Calculated properties

Calculations on trigonal Ni<sub>4</sub>B<sub>2</sub>S<sub>6</sub>O<sub>25</sub> [P-3] with r2SCAN+U yield a compression modulus of 69 GPa.
Calculations on tetragonal AlY<sub>2</sub>La [P4/mmm] with DFT-r2SCAN yield a λ<sub>dip</sub> (reflectance) of 560 nm and a dip reflectivity R<sub>dip</sub> of 53 %.
Calculations on rhombohedral VNp<sub>3</sub>Na<sub>4</sub>S<sub>8</sub> [R-3m] with DFT-r2SCAN yield a N(E<sub>F</sub>) with SOC of 0.17 per eV per atom.
Calculations on monoclinic Ga<sub>2</sub>Ru<sub>3</sub>Hf<sub>2</sub> [C2/m] with DFT-r2SCAN yield a ⟨q<sub>Bader</sub>⟩(Hf) of 1.62 e, a ⟨q<sub>Bader</sub>⟩(Ru) of -1.12 e and a ⟨q<sub>Bader</sub>⟩(Ga) of 0.06 e.